Calculations on IrRb$_4$S$_4$ (C2/m) with GGA-PBEsol (remark: not the ground state) yield a net spin moment of 0.33 μ_B/atom.
With r2SCAN meta-GGA, we obtain for Ni$_4$Pt$_4$Mn (I4/mmm) a net spin moment of 0.85 μ_B/atom.
With GAM, we obtain for FeHg (P4/mmm) (remark: not the ground state; doubtful) a net spin moment of 0.00 μ_B/atom.
Calculations on NiCo$_5$ (Cmmm) with DFT-LDA yield a net spin moment of 1.42 μ_B/atom.
With DFT-LDA, we obtain for VBaNaF$_6$ (P312) (-1% biaxial strain in the (0001) plane) a net spin moment of 0.22 μ_B/atom.
Calculations on V$_2$MgO$_4$ (I4$_1$/amd) with r2SCAN meta-GGA yield a net spin moment of 0.00 μ_B/atom.
With GGA-PBEsol, we obtain for manganese tetraboride (MnB$_4$) (Immm) (+1.5% biaxial strain in the (001) plane, other dimensions held) a net spin moment of 0.11 μ_B/atom.
Calculations on cubic VPbO$_3$ (Pm$\bar{3}$m) with GGA-PBEsol (remark: doubtful: the k-mesh, or the interpolation on it, may be too coarse) yield a net spin moment of 0.07 μ_B/atom.
With r2SCAN meta-GGA, we obtain for ZnNi$_8$ (I4/mmm) (+2% uniaxial strain along [110]) a net spin moment of 0.51 μ_B/atom.
With HSE06 hybrid DFT, we obtain for Fe$_3$As (Pm$\bar{3}$n) a net spin moment of 2.26 μ_B/atom.
Calculations on V$_2$SnS$_5$Te (P3m1) (+1.5% biaxial strain in the (0001) plane) with PBEsol+SOC yield a net spin moment of 0.16 μ_B/atom.
Calculations on V$_3$Se$_2$Te$_4$ (P$\bar{6}$m2) with vdW-DF-cx+SOC yield a net spin moment of 0.29 μ_B/atom.